Simulation summary

Sr$_2$TiSnO$_6$ in I4/m, (100) slab, film thickness 8.5 Å by PBE0 -> calculated direct band gap 4.679 eV